formula; space group; case; method; remark; principal ⁶⁹Ga hyperfine value (smallest in size) [MHz]; principal ⁶⁹Ga hyperfine value (middle in size) [MHz]; principal ⁶⁹Ga hyperfine value (largest in size) [MHz]
wurtzite GaN; P63mc; nitrogen-scandium pair (N_{i}–Sc_{Ga}), charge 0, spin 1/2, about C1 symmetry, nucleus: Ga with 4 N at 1.91 to 1.95 Å, 2.54 Å from the atom with the most spin; HSE06 hybrid DFT; the isotropic part lacks core polarization; 154; 156; 210